Simulation summary

Calculations on AgZnAl2 (R-3m) with DFT-r2SCAN yield an unscreened Drude plasma frequency ħω_p of 7.61 eV, a smallest principal Drude plasma energy ħω_p of 5.56 eV, a ħω of the lowest plasmon of 13.06 eV, a plasmonic quality factor −ε_1/ε_2 at 633 nm of 0.71, an α_s (opaque sample) of 20 % and a daylight transmittance of a 10 nm film of 14 %.

Calculations on Sn2AsSe (I41/amd) with r2SCAN+rVV10 yield an unscreened Drude plasma frequency ħω_p of 5.75 eV, a smallest principal Drude plasma energy ħω_p of 3.49 eV, a ħω of the lowest plasmon of 15.90 eV, an α_s (opaque sample) of 35 %, a daylight transmittance of a 10 nm film of 9 % and a bandwidth of hyperbolic dispersion of 0.39 eV.